Calculated properties

Formula, Space group, Method, Result
GeO2, P6322, DFT (r2SCAN), distance to the next valence band 0.00 eV
Co4NiIr3, C2/m, DFT (r2SCAN), field gradient Vzz (Ni) 1.51 ×10²¹ V/m²; field gradient's asymmetry (Ni) 0.74; quadrupole coupling size (Ni) 5.93 MHz; highest NQR line (Ni) 3.23 MHz
GaCoFeTi, "F-43m, no. 216", hybrid DFT (HSE06), theoretical band gap 1.04 eV
Pt6PdMn5, "Immm, no. 71", DFT (r2SCAN), states at Fermi level with spin-orbit coupling 0.43 per eV per atom
ZnNi3Ca2As4, "P-4m2, no. 115", DFT (r2SCAN), bulk modulus 98 GPa
PtIr5Sc6, "Cmmm, no. 65", DFT (r2SCAN), theoretical band gap 0.00 eV
PuRb2O2Cl4, "C2/m, no. 12", r²SCAN+rVV10 shifted to the HSE06 gap, onset of direct absorption at 1 per μm 2.89 eV; theoretical onset above band gap 0.14 eV; onset of direct absorption at 10 per μm 3.60 eV; direct absorption at 589 nm 0.00 per μm; efficiency of an ideal solar cell 0.5 μm thick by direct absorption 4.1 %
Mn3ZnO6, "P21/c, no. 14", r²SCAN+U, Neel temperature 97 K; mean field temperature 162 K; Curie Weiss temperature 25 K; magnon bandwidth 42 meV; fastest magnon speed 4.3 km/s; slowest magnon speed 2.3 km/s
EuMgSi, Pnma, DFT (r2SCAN), nearest neighbours (Mg–Si) 2.75 Å; nearest neighbours (Eu–Si) 3.16 Å
Cs3GaBr4, Pmn21, r²SCAN+rVV10, "electrons per atom (filled shells, Cs 5p) 6.0; band centre from the valence band top (filled shells, Cs 5p) -7.57 eV; electrons per atom (filled shells, Ga 4s) 1.9; band centre from the valence band top (filled shells, Ga 4s) -3.02 eV; electrons per atom (filled shells, Ga 4p) 1.0; electrons per atom (filled shells, Br 4p) 5.7"
Mg14VSn, Amm2, DFT (r2SCAN), "sizes of spin moments (with spin-orbit coupling, V) 3.00 μB"
Ti4InS8, "F-43m, no. 216", hybrid DFT (HSE06), theoretical least direct gap 1.23 eV